Fe3GeTe2 [P63/mmc]; DFT (r2SCAN); E_f -0.1 eV atom⁻¹
MnCoGa [#156]; DFT (r2SCAN); E_f -0.2 eV atom⁻¹
Bi2Si3O9 [#176]; r²SCANh; E_f -2.5 eV atom⁻¹
Cd7GeSi8As4P12 [#1], no spin; r²SCANh; E_f -0.2 eV atom⁻¹
Pb2Pa2O7 [Fd-3m]; DFT (r2SCAN); E_f -2.9 eV atom⁻¹
Nd2IrCu [P21/m]; DFT (r2SCAN); E_f -0.5 eV atom⁻¹
Hf3N4 [#139]; DFT (r2SCAN); E_f -1.7 eV atom⁻¹
Sn8Ge(SCN)7NSF8 [#8], no spin; HSE06+D3; E_f -0.5 eV atom⁻¹
Ag12Al12TeSe12S11 [#1]; r²SCANh; E_f -0.8 eV atom⁻¹
Ba4SnSiS8 [#26]; r²SCAN+rVV10; E_f -1.8 eV atom⁻¹
CaTeO4 [#60]; DFT (r2SCAN); E_f -2.0 eV atom⁻¹
Pb27RhTi2O33 [#1]; r²SCAN+rVV10; E_f -1.4 eV atom⁻¹
ScCu4Sn [F-43m]; DFT (PBEsol); E_f -0.2 eV atom⁻¹
MoAs2O7 [#14]; DFT (r2SCAN); E_f -1.6 eV atom⁻¹
HgCd2SeS2 [#36]; r²SCAN+rVV10; E_f -0.6 eV atom⁻¹
TmVO4 [#141]; DFT (r2SCAN); E_f -3.3 eV atom⁻¹
LaZn4Ga3 [#123]; r²SCAN+rVV10; E_f -0.4 eV atom⁻¹
Pt15IrSe16 [Fmmm]; DFT (r2SCAN); E_f -0.3 eV atom⁻¹
Ag6MgS4 [#137]; r²SCAN+rVV10; E_f -0.3 eV atom⁻¹
Bi2OSe2 [#129]; rev-vdW-DF2; E_f -0.7 eV atom⁻¹
Sr2SiS4 [#11]; DFT (r2SCAN); E_f -1.8 eV atom⁻¹
Pd5Te [#12]; DFT (r2SCAN); E_f -0.2 eV atom⁻¹
ZrCoGe3 [Pbcm]; DFT (r2SCAN); E_f -0.4 eV atom⁻¹
Sc2O [#166]; DFT (r2SCAN); E_f -2.0 eV atom⁻¹
Cu16Mg8Sn7MoTe32 [#121]; r²SCAN+rVV10; E_f -0.3 eV atom⁻¹
beta-Co2SiO4; DFT (r2SCAN); E_f -1.9 eV atom⁻¹ [measured: Co2SiO4 (Pnma): formation enthalpy -353 kcal/mol (single crystal, 298 K)]
PbMg7Cd16Se16S8 [#6]; HSEsol; E_f -0.9 eV atom⁻¹
Hf2Ti3Ge4 [#62]; DFT (r2SCAN); E_f -0.8 eV atom⁻¹
Mg16In7AlP8N32 [#8]; r²SCANh; E_f -0.9 eV atom⁻¹
LiNbF6 [#148]; DFT (r2SCAN); E_f -3.4 eV atom⁻¹
Ni3SiH [Pm-3m]; DFT (r2SCAN); E_f -0.3 eV atom⁻¹
Ti3Rh2Cd3 [#123]; DFT (r2SCAN); E_f -0.4 eV atom⁻¹